Simulation summary

r²SCAN+rVV10 predicts that C6H8MnN8O4 (Pnnm) has a V_zz at the Mn nucleus of 5.05 ×10²¹ V/m², a Mn-site field-gradient asymmetry parameter of 0.08, a Mn quadrupolar coupling constant C_Q (absolute value) of 40.3 MHz, a position of the highest-frequency peak in the manganese NQR spectrum of 12.1 MHz, a V_zz at the O nucleus of -12.0 ×10²¹ V/m² and an O-site field-gradient asymmetry parameter of 0.51.
DFT (r2SCAN) gives Ca3Ni3Cu (Cmcm) a V_zz at the Cu nucleus of -3.93 ×10²¹ V/m², a Cu-site field-gradient asymmetry parameter of 0.71, a Cu quadrupolar coupling constant C_Q (absolute value) of 20.9 MHz and a position of the highest-frequency peak in the copper NQR spectrum of 11.3 MHz.
DFT (r2SCAN) predicts that La4NiSn3 (Pmm2) has a V_zz at the Ni nucleus of -3.61 ×10²¹ V/m², a Ni-site field-gradient asymmetry parameter of 0.01, a Ni quadrupolar coupling constant C_Q (absolute value) of 14.1 MHz and a position of the highest-frequency peak in the nickel NQR spectrum of 7.07 MHz.
DFT (r2SCAN) gives GaAl4 (I4/mmm) a V_zz at the Ga nucleus of -2.19 ×10²¹ V/m², a Ga-site field-gradient asymmetry parameter of 0.00, a Ga quadrupolar coupling constant C_Q (absolute value) of 9.05 MHz and a position of the highest-frequency peak in the gallium NQR spectrum of 4.53 MHz.